Calculated properties

Calculations on the etch step (*O)SiF3 + CH3F(g) → *OCH3 + SiF4(g) (CH3F breaking the last Si-O back bond; once the site has reacted with 2 HF) on amorphous SiO2 with 4.1 F per nm² (at the Si that starts bonded to F at 1.56, F at 1.57, F at 1.57 and O at 1.60 Å, whose 1.60 Å bond breaks, 1.45 nm² cell) with RPBE//r²SCAN+rVV10 (remark: not checked against measurements; one patch of a glass that a learned potential made; one site of one small amorphous model; the surface is metastable, as it has a lower form) yield an E_ads = E(surface + reactant) − E(surface) − E(reactant) of -0.16 eV, an E_rxn (non-interacting products minus non-interacting reactants) of -0.34 eV, an adsorbed product complex energy with respect to the isolated reactants of 0.27 eV and a desorption energy E_des of the volatile product of -0.61 eV.
Calculations on a missing zinc atom adjacent to substitutional gallium on the zinc site in wurtzite zinc monoxide (in its lowest form at each charge) with HSE06 (remark: not checked against measurements) yield a hydrostatic strain-induced shift in formation energy for charge state q = 0 at ΔV/V = -1.5% of 14 meV, a hydrostatic strain-induced shift in formation energy for charge state q = 0 at ΔV/V = +1.5% of -32 meV, a formation energy at -2% (001) biaxial strain relative to the unstrained crystal, q = 0 of -29 meV, a formation energy at +2% (001) biaxial strain relative to the unstrained crystal, q = 0 of -51 meV, a strain-induced shift in formation energy for the lowest-energy defect orientation, uniaxial stress along [100], -1% strain, q = 0 of -4 meV and a strain-induced shift in formation energy for the lowest-energy defect orientation, uniaxial stress along [100], +1% strain, q = 0 of -8 meV.
Calculations on the gas-phase ligand-exchange reaction VOCl3 + Al(C2H5)3 → VO(C2H5)Cl2 + Al(C2H5)2Cl with PW6B95-D3(BJ)//ωB97X-D3(BJ) (remark: not checked against measurements; a lower saddle may exist; one step's saddle wasn't found in DFT) yield a H(TS) − ΣH(isolated starting reactants) at 298 K for step 1 of 2 on the singlet path of -30.9 kJ/mol.
Calculations on an In atom (neighbours O at 2.03, 2.19, 2.24, 2.31 and 2.39 Å; nearest metal Ga at 3.26 Å; 1.79 Å from the defect) at an O vacancy with one H 4.0 Å away (charge 0; as H on metal; the missing O was bonded to 3 In and 1 Ga; the metals nearest to the vacant site are In at 1.8 Å, In at 1.9 Å, In at 2.5 Å, In at 3.3 Å and In at 3.4 Å) in In-Ga-Zn oxide (amorphous, 4:1:1 metal atomic ratio) with HSE06 on r²SCAN geometries (remark: a learned potential made the glass; it may ionize in a larger cell; this form is never the stable one in HSE06) yield an integrated s spin density within the atom's PAW sphere of 0.061 electrons, a p-projected spin density integrated over the atomic PAW sphere of 0.041 electrons and a d component of the site-projected spin magnetisation (PAW sphere) of 0.008 electrons.
Calculations on substitutional germanium on the yttrium site adjacent to substitutional calcium on the yttrium site in cubic yttrium sesquioxide (Ia-3, cubic) (charge +2, spin 1, on the Y site with 6 O at a mean 2.28 Å and the Y site with 6 O at a mean 2.28 Å, about C1 symmetry, nucleus: O with 1 Ge at 1.78 Å, 2 Y at 2.46 to 2.64 Å and 1 Ca at 2.68 Å, 3.08 Å from the atom with the most spin) with HSE06 yield an oxygen-17 hyperfine interaction tensor eigenvalue closest to zero of -1.14 MHz, a ¹⁷O principal hyperfine coupling constant (middle by magnitude) of 2.41 MHz, a principal component of A(¹⁷O) with the largest absolute value of -11.7 MHz and a core contribution to the ¹⁷O Fermi contact term of 4.65 MHz.
With ωB97M-V/C-PCM//B3LYP-D4, we obtain for aq. Br2 oxidation of In(OH)2(H2O)-AsH2 (In-As bond, InAs cluster model) (3 further explicit waters, etchant at 1 mol/L, multistep oxidation) (remark: this method missed its lab check; rough, as its top isn't a saddle; the metal has fewer neighbors than in many solids, so may react far more easily than its film; the metal may hold too few waters; ωB97M-V's barriers on metals are below measured ones) a Gibbs free energy of activation ΔG‡ at 25 °C for the greatest climb from the reactants or any previously reached minimum of 1.2 kJ/mol and a log10 of the Eyring rate constant per bond (s⁻¹) at 25 °C and 1 M etchant of 12.6.
Calculations on aqueous Ga-As scission with HF as the etching species (Ga(OH)2(H2O)-AsH2 cluster for GaAs) (4 further explicit waters, etchant at 1 mol/L, a path on which the metal first binds the new group) with r²SCAN-D4/SMD//B3LYP-D4 (remark: this method missed its lab check; the change with temperature is unreliable; the metal has fewer neighbors than in many solids, so may react far more easily than its film; the metal may hold too few waters; ωB97M-V's barriers on metals are below measured ones) yield a log10 of the Eyring rate constant per bond (s⁻¹) at 80 °C and 1 M etchant of 2.4.
Calculations on interstitial hydrogen adjacent to substitutional titanium on the aluminum site in wurtzite aluminium nitride (charge -2, spin 1, about Cs symmetry, nucleus: Al with 4 N at 1.83 to 1.91 Å, 3.23 Å from the atom with the most spin, mean of 2 alike) with r²SCAN on HSE06 geometries (remark: the isotropic part lacks core polarization) yield an isotropic component of the aluminum-27 hyperfine interaction of 5.60 MHz and a ²⁷Al dipolar hyperfine coupling b (A_∥ = a_iso + 2b) of 0.50 MHz.
Calculations on a near-interface V_Si at the polar faces of 4H-SiC under nitrided SiO2 (3.8 Å into the 4H-SiC from interface 2, the C face, (000-1), of 4H-SiC against nitrided SiO2, at a site bonded to 4 C) with HISS (remark: one site in one model; the defect moves or rebonds away from this site; its rebonding leaves an atom further out short of a bond; the same calculation in HSE06 missed its lab check) yield a (+2/+1) charge transition level above the VBM of 4H-SiC of 1.37 eV and a (+1/-1) charge transition level above the VBM of 4H-SiC of 2.22 eV.
Calculations on aqueous [Au(HSO4)(H2O)] (linear, singlet, ligand bound by 1 sulfuryl O, protonated at sulfuryl O; ligand, in any protonation state: sulfate) with B3LYP-D4/C-PCM with no outer waters yield an O–H bond length of the H with the most positive partial charge of 0.975 Å, a vibrational ZPE of 140.0 kJ/mol and a number of atoms coordinated to Au of 2.
With PBE0-D3(BJ)/SMD//B3LYP-D4, we obtain for aqueous In-N scission with H3PO4 as the etching species (InCl2(H2O)-NHIn(OH)2(H2O) cluster for InN) (3 further explicit waters, etchant at 1 mol/L, a path on which the metal first binds the new group) (remark: this method missed its lab check; includes the metal's uptake of water; the metal may hold too few waters; forms with a further bridge, which can be much lower, were left out) a Gibbs energy change ΔG for forming the prereaction complex from the separated reactants at 25 °C of -49.6 kJ/mol, a Gibbs free energy change at 25 °C from the separated reactants to transition state 1 (In-O bond-forming step) of -41.2 kJ/mol, a ΔG(INT1) at 25 °C relative to separated reactants (scissile bond intact, incoming non-water ligand coordinated to the metal) of -61.2 kJ/mol, a ΔG(separated reactants → transition state 2) for forming the In–O bond at 25 °C of -59.1 kJ/mol, a ΔG of the second intermediate vs. separated reactants (bond intact, new ligand other than H2O on the metal, 25 °C) of -64.6 kJ/mol and a Gibbs energy of the third transition state relative to the separated reactants (In-N breaks, In-O breaks and H transfer, 25 °C) of 3.6 kJ/mol.
With r²SCAN, we obtain for interstitial gold in c-boron nitride (remark: the guest may have taken a host atom's site; this charge state isn't settled; may be far off, from a poor partition) a Bader charge of the Au atom in charge state +3 of 0.83 e.
Calculations on the band of the symmetric Ir-Si stretch of SiH bonded to three Ir (one mode per cell) at the reacting site after the step SiH3* → SiH2* + H* (earlier: SiH4 dissociates at its bond to H) on pristine Ir(111) slab (1.0 nm² cell) with r²SCAN+rVV10 (remark: one H had left the Si atom beforehand, which the equation doesn't show; the product may have lower forms) yield an average length of the bonds undergoing the stretching vibration of 2.314 Å and an interatomic force constant along the bond axis, from the Cartesian Hessian of 9.8 eV/Å².
Calculations on interstitial H near the Si2N2O/Si(001) interface (0.4 Å into the amorphous Si2N2O from interface 2, bonded to 1 N at charge +1, bonded to 1 N at charge -1) with HSE06 (remark: one site in one model) yield a net spin magnetic moment in charge state +1 of 0.00 Bohr magnetons, a shortest bond length of the H atom, to N, charge state +1 of 1.002 Å and an intrinsic atomic orbital charge, H atom, q = +1 of 0.30 e.
With PBEsol ΔSCF on r²SCAN+rVV10 geometries, we obtain for a C atom (bonded to 3 H and C; one of 2 alike) of intact adsorbed ZnEt2 on a-HfO2 (6.7 F/nm²) (coverage 0.84 per nm²) (remark: its lab check passed, but had no case like this; one small patch, and a learned potential made the glass; the surface is metastable, as it has a lower form; a bond of the surface opens) a binding energy E_b of the carbon 1s level with respect to the vacuum level of the surface without adsorbates (calibrated to one measured line) of 289.97 eV.
With HSE06 on r²SCAN geometries, we obtain for an O atom (bonded to 1 In and 3 Zn; 3.04 Å from the defect) at interstitial H (charge -1; as H on metal; nearest metals Zn at 1.6 Å, Zn at 1.7 Å, Zn at 2.7 Å, In at 2.9 Å and Zn at 3.2 Å) in amorphous In-Zn oxide (In:Zn = 1:3) (remark: such values missed their lab check; a learned potential made the glass; usually not the lowest form at this charge; includes a lasting rearrangement of the glass) a ¹⁷O quadrupolar coupling constant C_Q of -2.92 MHz.
Calculations on the band of the antisymmetric C-H stretch of CH3 bonded to N (2 modes per cell) at the reacting site after the step SiMe3(NMe2) → SiMe3* + NMe2* on pristine Cu(111) slab (0.9 nm² cell) with rev-vdW-DF2 (remark: the product may have lower forms) yield an average length of the bonds undergoing the stretching vibration of 1.109 Å.
With r²SCAN, we obtain for substitutional carbon on the fluorine site in fluorite calcium difluoride (remark: the spin is unsure; this charge state isn't settled) a local magnetic moment on the C atom in charge state +2, within its PAW sphere of 0.48 Bohr magnetons, a local magnetic moment on the C atom in charge state +1, within its PAW sphere of 0.91 Bohr magnetons, a local magnetic moment on the C atom in charge state -1, within its PAW sphere of 0.79 Bohr magnetons and a local magnetic moment on the C atom in charge state -2, within its PAW sphere of 0.37 Bohr magnetons.
With r²SCAN, we obtain for an O atom (bonded to 1 In and 3 Zn; 3.51 Å from the defect) at an O vacancy (charge +2; the missing O was bonded to 4 Zn; nearest metals Zn at 1.9 Å, Zn at 1.9 Å, Zn at 2.1 Å, Zn at 2.3 Å and Zn at 3.4 Å) in amorphous In-Zn oxide (In:Zn = 1:5) (remark: not checked against measurements; a learned potential made the glass; includes a lasting rearrangement of the glass; without the cell's charged background, about 0.2 eV higher per unit of positive charge; with the core hole its sign may differ) an initial-state chemical shift of the O 1s binding energy from its mean in the defect-free film of 0.69 eV and an initial-state O 1s core-level binding energy shift relative to the same atom in the defect-free structure of 0.17 eV.
Calculations on interstitial iron in 1T-hafnium(IV) sulfide with HSE06 yield a nearest-neighbour Fe–S distance, charge state +2 of 2.52 Å, a nearest-neighbour Fe–S distance, charge state +1 of 2.52 Å and a nearest-neighbour Fe–S distance, charge state 0 of 2.27 Å.
With r²SCAN ΔSCF on r²SCAN+rVV10 geometries, we obtain for a surface O atom (bonded to H and Zr; 0.8 Å above the adsorbate-free surface's top heavy atom) beside intact adsorbed Ti(NMe2)4 on hydroxylated monoclinic ZrO2(-111), with 4.5 bridging OH per nm² (coverage 0.75 per nm²) (remark: its lab check passed, but had no case like this; a bond of the surface opens) a binding energy E_b of the oxygen 1s level with respect to the vacuum level of the surface without adsorbates (calibrated to one measured line) of 535.05 eV, an O 1s CLS relative to the substrate component of 0.39 eV, an O 1s CLS in the initial-state approximation, relative to the substrate peak of -0.64 eV and a final-state contribution to the O 1s core-level shift relative to the substrate peak of 1.03 eV.
Calculations on Al,V-codoped polar orthorhombic HfO2 (Pca2₁) with 6.25% Al and 6.25% V on the cation sites (stress-free, one quasi-random Hf28Al2V2O64 cell, lowest unconstrained path found for polarization reversal in 32 formula units) with r²SCAN (remark: not checked against measurements; the path passes a structure below both polar states) yield a ferroelectric switching barrier of 6.5 meV per formula unit.
With RPBE//r²SCAN+rVV10, we obtain for the etch step (*N)2(*NH)SiCl + HCl(g) → (*N)(*NH)SiCl2 + *NH (HCl breaking the Si-N back bond (to *N)) on β-Si3N4(0001) (NH2: 6.0 nm⁻², NH: 6.0 nm⁻²) (1.50 nm² cell) (remark: r2SCAN+rVV10 missed its lab check on barriers; a higher saddle may lie on the way; the saddle covers only part of the step) a saddle-point energy relative to the separated-reactant asymptote of 2.56 eV and a reverse barrier height (from an intermediate state) of 0.19 eV.
With RPBE//rev-vdW-DF2, we obtain for Ta(CH3)3Cl2* → Ta(CH3)3Cl* + Cl* on Ta-precovered, Al-terminated Al3Ta(110) (17.9 Ta/nm²) (1.4 nm² cell) an E_a,app (from the gas-phase reactant) of -3.37 eV.
Calculations on one H2 molecule in Ta3N5 (amorphous) (at one cell's lowest site, centred 2.48 Å from the nearest atom of the undisturbed glass, closest contact H to N 2.41 Å) with PBE0-D3(BJ) on r²SCAN+rVV10 geometries (remark: not checked against measurements; a learned potential made the glass; for the intact gas, which may also react with the glass) yield a solution energy E_sol (gas-phase reference, negative = bound) of 0.12 eV.
With HISS, we obtain for V_O defect in amorphous In-Ga-Zn oxide, In/Ga/Zn = 2/1/2 (161-atom sample no. 1) (remark: a learned potential made the glass; not checked against measurements; corrected for the glass's own relaxation) a percolation barrier for migration, referenced to the deepest site, charge +2 of 1.82 eV.
Calculations on the etch step (*Ge)3Ge(NH2) + HCl(g) → (*Ge)2GeCl(NH2) + *GeH (HCl breaking the Ge-Ge back bond) on (111) surface of germanium with one H atop every top-layer Ge atom (1.25 nm² cell) with r²SCAN+rVV10 yield a Ge-Cl distance of the newly formed bond in the product of 2.23 Å and a Ge-H distance of the newly formed bond in the product of 1.53 Å.
With r²SCAN+rVV10, we obtain for the band of the O-H stretch of weakly hydrogen-bonded OH bonded to Ga (the lower in wavenumber of 2 such; 5 modes per cell) on OH/H2O-terminated GaN(0001) (3:1 ratio, all surface Ga atoms capped) (1.0 nm² cell) (remark: the slab has an unscreened polarization field; rough for a hydrogen-bonded group) a Morse-estimated fundamental ν_01 of 3473 cm^-1.
With r²SCAN with half a core hole, we obtain for an O atom (neighbours Ga at 1.89 Å (which has 4 O), In at 2.25 Å (5 O), In at 2.29 Å (5 O), In at 2.36 Å (5 O); 2.66 Å from the defect) at an O vacancy (charge +2; the missing O was bonded to 1 In, 1 Ga and 1 Zn; nearest metals In at 2.2 Å, Zn at 2.7 Å, Ga at 2.8 Å, Zn at 3.0 Å and Zn at 3.2 Å) in a-InGaZnO4 at a low density of 5.24 g/cm³ (1 eV broadening, energy scale calibrated to ZnO's measured peak) (remark: not checked against measurements; a learned potential made the glass) an O K-edge absorption cross section at the 1st of 3 peaks of 1.01 Mb, an O K-edge XAS peak cross-section (peak 2 of 3) of 0.77 Mb and an O K-edge XANES peak cross-section (peak 3 of 3) of 0.89 Mb.
Calculations on layered hexagonal AlN co-doped with 12.5 cat% Ga and 12.5 cat% Y, held flat (stress-free, one quasi-random Al36Ga6Y6N48 cell) with r²SCAN+rVV10 yield a Q_Bader(Al), mean of 2.51 e, a Q_Bader(Y), mean of 1.96 e, a Q_Bader(Ga), mean of 1.68 e and a Q_Bader(N), mean of -2.34 e.
With r²SCAN+rVV10, we obtain for perovskite SrTiO3 with 4 Nd for Sr and 4 Al for Ti in 8 formula units (one quasi-random cell, stress-free, space group Cc, pseudocubic axes a ≤ b ≤ c) (remark: not checked against measurements) a length of lattice vector a of 3.806 Å, a b lattice parameter of 3.829 Å, a c of 3.829 Å, a V_f.u. of 55.80 Å3, a mean metal–anion–metal bridging angle between octahedra of 166.3 deg and a maximum angular distortion of the unit cell from 90° of 0.3 deg.
With r²SCAN, we obtain for an interface-adjacent O vacancy for o-Hf0.5Zr0.5O2(100) on a-Al2O3 (2.3 Å into the amorphous Al2O3 from interface 1, at a site bonded to 3 Al) (remark: one site in one model; a lower structure may be missing; the same calculation in HSE06 missed its lab check) an effective correlation energy U for defect charge q = +1 of -0.78 eV.